Relaxed structures from a DFT study of these cases:
- an O vacancy with added NH near the interface of monoclinic HfO2(001) on amorphous SiO2
- an O vacancy near the interface of monoclinic HfO2(001) on amorphous SiO2

They can include metastable forms and reference structures, such as a clean host or a free molecule. Learned potentials proposed many of the starting structures, and made any amorphous part.

A periodic cell (HHf50NO177Si39, charge +2), relaxed in r2SCAN:
268
Lattice="11.4649 0 0 0.1224 11.5557 0 0 0 26.6217" pbc="T T T"
O 10.489 1.842 0.124
O 0.531 4.08 0.059
O 2.881 8.637 0.084
O 7.941 8.839 0.119
O 3.442 11.32 0.093
O 1.163 6.738 0.194
O 6.166 4.153 0.312
O 2.787 2.295 0.518
O 9.649 5.309 0.531
O 0.594 9.317 0.5
O 7.455 0.263 0.635
Hf 5.684 11.404 0.678
O 5.464 7.014 0.767
Hf 3.552 6.782 0.948
Hf 10.005 9.017 0.975
Hf 0.788 2.235 1.223
Hf 7.775 4.492 1.245
Hf 9.13 0.783 1.41
Hf 4.732 3.188 1.374
Hf 2.41 10.096 1.54
Hf 0.14 5.586 1.572
Hf 6.834 7.993 1.677
O 1.198 0.314 1.794
O 8.325 2.691 1.839
O 3.624 4.898 1.763
O 5.867 9.733 1.904
O 10.649 7.36 2.019
O 5.485 1.457 2.376
O 10.146 10.692 2.433
O 0.922 3.779 2.548
O 7.76 6.169 2.47
O 3.301 8.364 2.573
O 8.626 8.674 2.738
O 10.83 1.748 2.76
O 6.312 4.027 2.836
O 1.689 6.28 2.819
O 3.864 10.971 2.782
O 3.542 2.846 3.233
O 10.325 5.107 3.231
O 8.146 0.552 3.296
O 1.248 9.729 3.276
O 5.901 7.583 3.508
Hf 7.157 2.292 3.683
Hf 2.635 4.618 3.682
Hf 9.51 6.969 3.706
Hf 4.851 9.354 3.741
Hf 0.348 11.553 3.66
Hf 3.988 1.054 4.022
Hf 10.874 3.353 4.149
Hf 1.784 7.935 4.12
Hf 8.692 10.306 4.108
Hf 6.335 5.691 4.163
O 1.954 0.769 4.436
O 4.336 5.389 4.485
O 6.68 10.033 4.475
O 8.875 3.001 4.555
O 11.242 7.548 4.593
O 5.878 1.311 5.052
O 1.319 3.627 5.108
O 8.234 5.924 5.125
O 10.576 10.537 5.105
O 3.658 8.242 5.168
O 11.163 1.461 5.363
O 6.621 3.779 5.402
O 2.073 6.071 5.419
O 8.968 8.389 5.388
O 4.388 10.719 5.359
O 3.612 2.049 5.915
O 1.38 8.985 5.931
O 8.309 11.336 5.947
O 10.512 4.409 5.955
O 5.971 6.598 6.062
Hf 1.612 1.728 6.281
Hf 8.505 4.049 6.345
Hf 10.874 8.625 6.344
Hf 6.307 10.97 6.286
Hf 3.946 6.359 6.356
Hf 9.941 0.409 6.744
Hf 5.339 2.747 6.708
Hf 3.127 9.653 6.739
Hf 0.79 5.057 6.764
Hf 7.715 7.353 6.768
O 4.388 4.534 7.145
O 6.743 9.131 7.11
O 2.162 11.443 7.094
O 9.085 2.277 7.256
O 11.348 6.857 7.262
O 6.268 1.061 7.685
O 1.658 3.359 7.721
O 8.596 5.666 7.769
O 4.028 7.961 7.782
O 10.922 10.259 7.755
O 4.814 10.529 7.936
O 0.128 1.277 7.971
O 7.049 3.62 8.007
O 2.461 5.925 8.043
O 9.368 8.199 8.045
O 8.851 0.064 8.549
O 4.289 2.42 8.54
O 2.009 9.274 8.521
O 11.124 4.684 8.622
O 6.689 7.042 8.692
Hf 7.939 1.849 8.926
Hf 5.715 8.822 8.936
Hf 1.126 11.089 8.907
Hf 3.347 4.207 8.953
Hf 10.225 6.504 9.023
Hf 4.747 0.596 9.272
Hf 0.195 2.886 9.356
Hf 7.117 5.21 9.405
Hf 2.575 7.542 9.423
Hf 9.422 9.812 9.404
O 2.766 0.191 9.7
O 7.434 9.552 9.743
O 5.126 4.88 9.867
O 0.541 7.113 9.959
O 9.678 2.139 10.201
O 6.608 0.849 10.274
O 2.026 3.182 10.285
O 8.981 5.392 10.376
O 4.455 7.738 10.395
O 0.536 1.024 10.478
O 7.397 3.305 10.534
O 11.285 10.145 10.485
O 5.176 10.239 10.52
O 2.856 5.596 10.611
O 9.714 7.95 10.73
O 4.341 1.634 11.062
O 2.143 8.879 11.087
O 8.985 10.974 11.135
O 11.245 3.888 11.241
Hf 2.366 1.203 11.49
O 6.742 6.131 11.536
Hf 9.212 3.733 11.629
Hf 4.737 5.919 11.617
Hf 0.18 8.245 11.575
Hf 7.072 10.506 11.615
Hf 10.425 0.468 11.69
Hf 6.136 2.252 11.78
Hf 3.878 9.496 11.895
Hf 1.562 4.6 11.997
Hf 8.404 7.082 12.392
O 7.519 8.798 12.382
O 3.027 11.156 12.426
O 4.982 3.872 12.472
O 1.485 6.883 12.459
O 2.519 2.893 12.829
O 7.251 0.781 12.863
O 0.653 0.668 12.954
O 9.647 1.913 12.977
O 3.99 7.76 13.016
O 7.537 3.212 13.094
O 9.392 5.08 13.087
O 5.49 10.558 13.075
O 3.287 5.41 13.241
O 10.539 7.235 13.175
O 10.097 10.688 13.377
Si 3.972 3.122 13.536
Si 2.7 6.892 13.529
O 4.752 1.617 13.602
O 0.491 4.87 13.623
Si 8.18 1.861 13.704
Si 10.64 5.722 13.938
O 1.332 9.714 14.014
Si 4.995 0.072 14.23
Si 0.863 11.283 14.232
O 8.062 6.965 14.362
N 10.594 11.03 14.7
H 10.03 0.353 14.999
O 3.851 3.549 15.041
O 2.158 7.378 14.979
O 3.872 10.989 15.014
O 8.162 1.706 15.319
O 6.077 0.282 15.395
Si 1.44 8.757 15.386
O 1.44 0.354 15.538
O 10.47 5.538 15.534
O 8.761 9.16 15.653
Si 8.109 7.644 15.803
O 11.353 8.631 15.803
Si 10.198 9.742 15.972
Si 2.822 11.094 16.217
Si 6.819 1.411 16.268
O 5.95 2.772 16.433
O 6.639 7.779 16.416
Si 4.548 3.609 16.488
O 2.27 9.587 16.499
O 4.723 5.179 16.785
O 8.963 6.913 16.992
Si 10.244 5.931 17.092
O 10.327 10.538 17.345
O 3.291 0.291 17.482
O 3.47 2.946 17.477
O 0.084 6.723 17.637
O 7.146 0.788 17.713
O 4.46 7.744 17.66
Si 5.983 8.32 17.782
O 6.261 9.906 17.807
Si 4.125 6.169 17.931
O 2.542 5.979 18.057
O 10.033 4.715 18.178
Si 3.036 1.662 18.338
O 1.471 1.697 18.688
Si 7.009 11.045 18.688
Si 1.181 6.421 18.79
Si 10.096 10.621 18.974
O 6.567 7.726 19.182
O 8.49 10.615 19.217
O 4.89 5.7 19.271
O 10.708 0.407 19.455
O 4.007 1.642 19.601
Si 10.692 4.417 19.672
O 0.626 5.231 19.724
O 1.43 7.746 19.658
O 10.818 9.376 19.714
Si 0.364 1.498 19.863
O 5.98 11.319 19.899
O 11.006 2.87 19.971
Si 6.079 6.456 20.063
O 7.33 5.481 20.3
O 1.816 10.194 20.43
Si 0.752 8.964 20.452
Si 4.836 0.761 20.667
O 9.751 4.9 20.89
O 1.172 1.047 21.213
O 5.838 1.738 21.45
Si 8.288 5.038 21.531
O 5.433 6.843 21.504
O 3.678 0.023 21.56
Si 2.192 11.281 21.592
O 5.199 4.204 21.977
O 0.488 8.562 22.003
O 7.728 3.611 22.12
Si 6.231 3.009 22.346
Si 5.014 5.704 22.578
O 8.27 6.204 22.678
O 1.706 10.633 23.018
O 3.525 5.827 23.123
Si 0.732 9.356 23.396
O 6.043 2.453 23.867
O 5.99 5.819 23.865
Si 7.38 6.599 23.993
O 10.771 9.819 23.978
O 10.109 0.705 24.349
O 7.1 8.161 24.265
O 11.209 2.988 24.425
O 1.712 4.641 24.37
O 8.27 10.411 24.515
O 3.523 1.422 24.585
Si 3.216 5.154 24.571
O 1.335 8.409 24.568
O 10.722 5.514 24.759
Si 9.796 10.77 24.821
Si 4.809 2.415 24.888
O 4.152 3.879 24.949
Si 0.326 4.354 25.067
Si 11.077 1.616 25.217
O 8.146 6.021 25.308
Si 7.267 9.404 25.302
O 1.117 1.079 25.686
O 3.444 6.201 25.725
O 5.935 10.188 25.733
Si 9.687 6.218 25.773
Si 2.755 1.091 25.976
O 10.138 7.73 26.013
Si 1.381 8.218 26.171
O 5.224 1.818 26.363
O 9.966 10.773 26.445

A periodic cell (HHf50NO177Si39, charge +3, net moment 1 μB), relaxed in HSE06:
268
Lattice="11.4649 0 0 0.1224 11.5557 0 0 0 26.6217" pbc="T T T"
O 10.509 1.83 0.131
O 0.539 4.074 0.066
O 2.902 8.63 0.096
O 7.963 8.826 0.109
O 3.462 11.32 0.104
O 1.195 6.739 0.216
O 6.193 4.131 0.329
O 2.814 2.294 0.523
O 9.653 5.307 0.522
O 0.618 9.312 0.506
O 7.477 0.264 0.639
Hf 5.716 11.395 0.647
O 5.483 7.009 0.774
Hf 3.573 6.776 0.943
Hf 10.03 9.008 0.965
Hf 0.811 2.232 1.218
Hf 7.795 4.483 1.257
Hf 9.151 0.779 1.412
Hf 4.747 3.179 1.37
Hf 2.429 10.094 1.544
Hf 0.151 5.585 1.569
Hf 6.852 7.996 1.668
O 1.225 0.314 1.808
O 3.654 4.897 1.786
O 8.347 2.685 1.858
O 5.88 9.732 1.904
O 10.666 7.356 2.03
O 5.501 1.463 2.386
O 10.163 10.692 2.442
O 7.777 6.171 2.476
O 0.934 3.781 2.551
O 3.312 8.363 2.587
O 8.646 8.672 2.734
O 10.857 1.745 2.757
O 6.343 4.025 2.849
O 1.701 6.271 2.83
O 3.876 10.961 2.802
O 3.547 2.833 3.227
O 10.335 5.101 3.227
O 8.165 0.545 3.301
O 1.263 9.724 3.276
O 5.918 7.579 3.504
Hf 0.366 11.545 3.65
Hf 7.176 2.282 3.678
Hf 2.657 4.61 3.67
Hf 9.527 6.962 3.697
Hf 4.87 9.345 3.734
Hf 4.006 1.05 4.019
Hf 10.888 3.349 4.142
Hf 1.799 7.932 4.117
Hf 8.711 10.3 4.104
Hf 6.351 5.691 4.16
O 1.974 0.754 4.456
O 4.355 5.377 4.504
O 6.701 10.025 4.484
O 8.893 2.994 4.57
O 11.26 7.545 4.602
O 5.891 1.304 5.066
O 1.33 3.623 5.115
O 8.244 5.92 5.132
O 10.587 10.534 5.115
O 3.673 8.235 5.181
O 11.181 1.453 5.349
O 6.641 3.767 5.411
O 2.096 6.068 5.424
O 8.989 8.38 5.388
O 4.414 10.704 5.367
O 3.632 2.063 5.91
O 1.403 8.999 5.93
O 10.531 4.412 5.951
O 8.327 11.338 5.951
O 5.992 6.604 6.061
Hf 1.633 1.736 6.258
Hf 8.527 4.052 6.335
Hf 3.972 6.361 6.345
Hf 10.898 8.631 6.329
Hf 6.332 10.968 6.274
Hf 9.958 0.418 6.736
Hf 5.359 2.742 6.706
Hf 3.154 9.65 6.736
Hf 0.803 5.073 6.751
Hf 7.737 7.352 6.761
O 6.767 9.13 7.123
O 2.218 11.458 7.129
O 4.422 4.534 7.167
O 9.114 2.284 7.277
O 11.367 6.866 7.267
O 6.29 1.062 7.701
O 1.673 3.38 7.733
O 8.611 5.675 7.774
O 4.052 7.966 7.8
O 10.947 10.268 7.765
O 0.157 1.289 7.925
O 4.846 10.527 7.941
O 7.074 3.617 8.009
O 2.495 5.933 8.041
O 9.392 8.21 8.046
O 4.293 2.396 8.549
O 2.028 9.266 8.521
O 8.888 0.069 8.564
O 11.139 4.7 8.616
O 6.702 7.035 8.698
Hf 7.946 1.842 8.913
Hf 3.38 4.208 8.931
Hf 5.749 8.815 8.922
Hf 1.145 11.08 8.868
Hf 10.244 6.517 9.015
Hf 4.777 0.576 9.274
Hf 0.202 2.9 9.305
Hf 7.143 5.204 9.401
Hf 2.59 7.537 9.415
Hf 9.447 9.808 9.411
O 2.801 0.109 9.781
O 7.463 9.56 9.753
O 5.153 4.858 9.887
O 0.571 7.14 9.952
O 9.7 2.124 10.224
O 6.618 0.843 10.288
O 2.054 3.14 10.284
O 0.548 1.046 10.375
O 8.999 5.381 10.367
O 4.458 7.753 10.44
O 7.425 3.289 10.53
O 5.202 10.217 10.518
O 11.301 10.165 10.511
O 2.881 5.567 10.597
O 9.749 7.951 10.725
O 4.357 1.595 11.085
O 2.178 8.933 11.107
O 11.282 3.868 11.225
O 9.021 10.973 11.17
Hf 2.362 1.313 11.364
Hf 10.439 0.534 11.618
Hf 9.238 3.743 11.627
Hf 4.759 5.879 11.623
O 6.755 6.13 11.551
Hf 0.198 8.249 11.577
Hf 7.105 10.508 11.606
Hf 6.17 2.25 11.794
Hf 3.93 9.43 11.873
Hf 1.58 4.609 12.008
O 1.518 6.874 12.414
Hf 8.406 7.083 12.427
O 7.553 8.815 12.401
O 4.991 3.83 12.502
O 2.988 11.186 12.633
O 0.679 0.613 12.788
O 2.538 2.88 12.828
O 7.276 0.795 12.889
O 9.674 1.899 12.989
O 4.001 7.767 13.029
O 5.495 10.575 13.024
O 7.581 3.217 13.067
O 9.416 5.093 13.077
O 3.304 5.419 13.229
O 10.556 7.24 13.169
Si 2.702 6.893 13.522
O 10.16 10.708 13.516
O 4.743 1.566 13.645
Si 3.985 3.07 13.563
O 0.509 4.892 13.612
Si 8.21 1.881 13.729
Si 1.716 11.197 13.669
O 1.345 9.604 13.838
Si 10.655 5.733 13.94
Si 5.079 0.029 14.254
O 8.044 6.948 14.373
N 10.301 11.007 14.76
O 2.116 7.375 14.949
H 10.4 0.43 14.956
O 3.853 3.545 15.046
O 1.7 0.295 15.141
O 4.06 10.79 15.075
O 8.157 1.805 15.341
Si 1.375 8.764 15.3
O 6.172 0.286 15.383
O 10.488 5.537 15.525
O 11.299 8.657 15.704
Si 8.06 7.564 15.848
O 8.716 9.071 15.769
Si 10.131 9.726 16.02
Si 2.873 11.052 16.131
Si 6.839 1.438 16.294
O 6.584 7.723 16.43
O 2.181 9.614 16.405
O 5.91 2.755 16.468
Si 4.517 3.607 16.513
O 4.681 5.175 16.806
O 8.878 6.76 17
Si 10.218 5.868 17.093
O 3.209 0.31 17.396
O 10.34 10.486 17.393
O 3.42 2.944 17.477
O 7.152 0.78 17.722
O 11.473 6.724 17.654
O 4.415 7.753 17.66
Si 5.943 8.311 17.786
O 6.254 9.893 17.796
Si 4.073 6.18 17.936
O 2.488 5.999 18.027
O 10.057 4.623 18.143
Si 2.984 1.646 18.313
O 1.429 1.667 18.684
Si 7.001 11.028 18.687
Si 1.132 6.416 18.783
Si 10.079 10.599 19.015
O 6.521 7.723 19.184
O 8.473 10.594 19.223
O 4.823 5.72 19.282
O 10.679 0.393 19.479
O 3.975 1.57 19.55
Si 10.684 4.377 19.659
O 0.605 5.209 19.708
O 1.384 7.729 19.661
O 10.788 9.367 19.778
Si 0.346 1.471 19.882
O 5.973 11.301 19.893
O 11.007 2.847 20.009
Si 6.033 6.453 20.062
O 7.278 5.466 20.276
O 1.806 10.159 20.443
Si 0.734 8.94 20.48
Si 4.815 0.737 20.644
O 9.71 4.887 20.833
O 1.17 1.013 21.213
O 5.793 1.749 21.409
O 3.671 0.001 21.55
Si 8.256 5.021 21.487
O 5.413 6.843 21.508
Si 2.191 11.25 21.593
O 5.189 4.207 21.989
O 0.496 8.53 22.029
O 7.709 3.593 22.08
Si 6.214 2.997 22.319
Si 5.013 5.706 22.585
O 8.258 6.187 22.634
O 1.717 10.61 23.023
O 3.528 5.821 23.141
Si 0.749 9.336 23.409
O 6.042 2.421 23.836
O 5.999 5.835 23.861
Si 7.4 6.596 23.959
O 10.795 9.803 23.999
O 7.138 8.159 24.242
O 10.143 0.691 24.356
O 11.212 2.982 24.436
O 1.74 4.596 24.386
O 8.296 10.408 24.514
O 3.534 1.412 24.589
Si 3.235 5.13 24.577
O 1.358 8.399 24.583
O 10.761 5.514 24.765
Si 9.819 10.762 24.824
Si 4.826 2.397 24.874
O 4.184 3.864 24.951
Si 0.345 4.341 25.07
Si 11.096 1.611 25.225
O 8.182 6.02 25.262
Si 7.297 9.39 25.285
O 1.139 1.097 25.712
O 3.454 6.165 25.741
O 5.966 10.171 25.724
Si 9.707 6.209 25.76
Si 2.781 1.092 25.985
O 10.166 7.712 26.029
Si 1.404 8.212 26.18
O 5.238 1.804 26.354
O 9.98 10.765 26.451

A periodic cell (HHf50NO177Si39, charge +3, net moment 1 μB), relaxed in HSE06:
268
Lattice="11.4649 0 0 0.1224 11.5557 0 0 0 26.6217" pbc="T T T"
O 10.524 1.827 0.13
O 0.542 4.072 0.065
O 2.927 8.63 0.117
O 7.974 8.828 0.098
O 3.479 11.326 0.098
O 1.214 6.734 0.231
O 6.218 4.131 0.321
O 2.832 2.298 0.519
O 9.652 5.311 0.499
O 0.636 9.308 0.528
O 7.495 0.265 0.631
Hf 5.733 11.402 0.638
O 5.504 7 0.772
Hf 3.594 6.772 0.953
Hf 10.044 9.006 0.962
Hf 0.827 2.229 1.216
Hf 7.815 4.481 1.255
Hf 9.169 0.775 1.408
Hf 4.767 3.18 1.358
Hf 2.451 10.101 1.548
Hf 0.159 5.58 1.566
Hf 6.868 7.998 1.659
O 1.24 0.313 1.802
O 3.672 4.892 1.781
O 8.367 2.682 1.855
O 5.891 9.732 1.892
O 10.673 7.348 2.022
O 5.518 1.462 2.37
O 10.179 10.689 2.434
O 0.949 3.779 2.547
O 7.791 6.17 2.473
O 3.331 8.359 2.592
O 8.661 8.671 2.726
O 10.875 1.741 2.763
O 6.359 4.022 2.843
O 1.714 6.265 2.825
O 3.894 10.963 2.798
O 3.572 2.836 3.222
O 10.341 5.093 3.219
O 8.18 0.542 3.295
O 1.288 9.729 3.28
O 5.938 7.582 3.497
Hf 7.196 2.281 3.67
Hf 2.671 4.607 3.665
Hf 9.537 6.958 3.692
Hf 4.887 9.344 3.727
Hf 0.388 11.544 3.651
Hf 4.021 1.052 4.011
Hf 10.906 3.348 4.141
Hf 1.814 7.925 4.109
Hf 8.733 10.297 4.093
Hf 6.366 5.691 4.151
O 1.99 0.773 4.44
O 4.369 5.388 4.487
O 6.719 10.024 4.476
O 8.91 2.989 4.568
O 11.273 7.539 4.59
O 5.909 1.306 5.056
O 1.344 3.625 5.107
O 8.257 5.919 5.129
O 10.602 10.537 5.089
O 3.691 8.237 5.174
O 11.207 1.456 5.378
O 6.659 3.772 5.404
O 2.109 6.067 5.416
O 9.001 8.379 5.382
O 4.429 10.706 5.357
O 3.65 2.055 5.906
O 10.543 4.418 5.945
O 1.419 8.976 5.923
O 8.349 11.328 5.951
O 6.003 6.604 6.052
Hf 1.657 1.732 6.267
Hf 8.542 4.052 6.331
Hf 3.983 6.371 6.328
Hf 10.913 8.623 6.321
Hf 6.351 10.96 6.261
Hf 9.976 0.41 6.731
Hf 5.378 2.747 6.691
Hf 0.817 5.067 6.744
Hf 3.16 9.655 6.719
Hf 7.743 7.351 6.758
O 4.43 4.538 7.135
O 6.776 9.128 7.12
O 2.188 11.436 7.083
O 9.132 2.284 7.265
O 11.38 6.862 7.274
O 6.317 1.062 7.686
O 1.68 3.373 7.714
O 10.947 10.267 7.702
O 8.619 5.674 7.775
O 4.054 7.964 7.795
O 4.864 10.53 7.926
O 0.169 1.266 8.01
O 7.088 3.619 8.01
O 2.502 5.939 8.031
O 9.392 8.19 8.039
O 4.327 2.412 8.53
O 2.044 9.272 8.508
O 8.902 0.074 8.577
O 11.155 4.69 8.615
O 6.707 7.045 8.699
Hf 7.976 1.866 8.912
Hf 3.41 4.229 8.903
Hf 5.731 8.816 8.924
Hf 1.16 11.067 8.885
Hf 10.248 6.5 9.023
Hf 4.859 0.585 9.233
Hf 0.196 2.903 9.329
Hf 7.165 5.213 9.408
Hf 2.584 7.537 9.405
Hf 9.41 9.791 9.357
O 2.843 0.204 9.668
O 7.415 9.582 9.75
O 5.158 4.893 9.864
O 0.568 7.131 9.978
O 9.725 2.148 10.16
O 2.072 3.201 10.246
O 6.684 0.845 10.294
O 11.268 10.148 10.311
O 9.021 5.375 10.373
O 7.45 3.315 10.546
O 4.426 7.801 10.451
O 5.139 10.239 10.544
O 0.623 1.046 10.565
O 2.892 5.605 10.589
O 9.733 7.966 10.73
O 4.469 1.649 11.023
O 2.131 8.98 11.084
O 11.299 3.865 11.23
O 9.012 10.857 11.214
Hf 2.542 1.424 11.256
Hf 10.414 0.438 11.531
O 6.763 6.137 11.52
Hf 4.766 5.905 11.613
Hf 0.18 8.281 11.572
Hf 7.046 10.494 11.623
Hf 9.257 3.693 11.67
Hf 6.266 2.258 11.847
Hf 3.855 9.437 11.913
Hf 1.569 4.652 11.982
O 1.526 6.899 12.446
Hf 8.393 7.087 12.409
O 7.459 8.793 12.408
O 5.071 3.89 12.505
O 2.651 11.359 12.54
O 2.563 2.926 12.782
O 7.251 0.705 12.88
O 9.791 1.808 12.915
O 11.528 10.918 12.892
O 4.022 7.713 13.001
O 5.343 10.636 13.03
O 7.755 3.023 13.075
O 9.405 5.115 13.059
O 3.306 5.381 13.219
O 10.549 7.266 13.159
Si 4 3.18 13.541
O 4.773 1.669 13.577
O 0.497 4.905 13.594
Si 2.718 6.861 13.551
Si 1.483 10.93 13.598
Si 8.358 1.6 13.789
O 1.872 9.355 13.846
Si 10.646 5.753 13.92
Si 5.026 0.153 14.24
O 9.165 11.404 14.32
O 8.013 6.936 14.354
O 1.353 0.11 15.045
O 3.9 11.092 15.019
O 3.815 3.544 15.052
O 2.202 7.219 15.054
Si 1.577 8.683 15.346
O 6.12 0.366 15.379
O 8.104 1.928 15.387
N 9.914 11.263 15.35
O 10.49 5.569 15.506
O 11.454 8.839 15.534
H 10.009 0.576 15.84
Si 8.042 7.484 15.855
O 8.867 8.899 15.858
Si 10.209 9.669 16.146
Si 2.687 11.138 16.056
Si 6.796 1.52 16.303
O 6.574 7.782 16.402
O 2.316 9.601 16.439
O 5.84 2.811 16.527
Si 4.456 3.669 16.528
O 4.606 5.248 16.775
O 8.729 6.548 16.994
Si 10.152 5.797 17.079
O 2.897 0.474 17.297
O 3.343 3.065 17.513
O 4.383 7.818 17.613
O 10.51 10.181 17.611
O 7.115 0.827 17.72
O 11.337 6.747 17.66
Si 5.915 8.361 17.755
O 6.239 9.94 17.77
Si 3.997 6.259 17.902
O 2.404 6.115 17.98
O 10.073 4.526 18.103
Si 2.872 1.75 18.303
Si 6.98 11.069 18.674
O 1.353 1.852 18.779
Si 1.037 6.449 18.761
Si 10.071 10.567 19.14
O 6.467 7.765 19.16
O 8.456 10.631 19.201
O 4.726 5.796 19.261
O 10.664 0.411 19.46
O 3.936 1.514 19.454
O 1.247 7.761 19.645
Si 10.648 4.367 19.653
O 0.574 5.198 19.666
Si 0.283 1.508 19.947
O 5.961 11.312 19.896
Si 5.96 6.499 20.035
O 10.905 2.858 20.133
O 10.684 9.426 20.094
O 7.194 5.494 20.232
O 1.775 10.148 20.48
Si 4.775 0.754 20.599
Si 0.696 8.936 20.575
O 9.646 4.973 20.753
O 1.117 1.003 21.252
O 5.725 1.812 21.337
Si 8.198 5.063 21.427
O 3.64 0.036 21.529
O 5.364 6.885 21.493
Si 2.168 11.256 21.61
O 7.672 3.625 22.018
O 5.156 4.25 21.978
O 0.59 8.457 22.111
Si 6.177 3.03 22.273
Si 4.989 5.747 22.58
O 8.22 6.221 22.578
O 1.73 10.616 23.052
O 3.511 5.852 23.156
Si 0.788 9.327 23.454
O 6.029 2.424 23.782
O 5.99 5.87 23.844
Si 7.398 6.62 23.928
O 10.819 9.788 24.01
O 7.144 8.18 24.225
O 10.17 0.683 24.35
O 11.212 2.984 24.434
O 1.758 4.574 24.394
O 8.318 10.415 24.509
O 3.541 1.421 24.578
Si 3.244 5.133 24.583
O 1.4 8.403 24.623
O 10.788 5.523 24.756
Si 9.842 10.757 24.823
Si 4.838 2.402 24.851
O 4.209 3.874 24.94
Si 0.356 4.339 25.069
Si 11.111 1.612 25.222
O 8.206 6.034 25.209
Si 7.312 9.402 25.275
O 1.155 1.105 25.71
Si 9.718 6.216 25.738
O 5.982 10.184 25.712
O 3.462 6.161 25.754
Si 2.798 1.098 25.978
O 10.182 7.715 26.023
Si 1.428 8.209 26.212
O 5.259 1.808 26.329
O 10 10.763 26.449
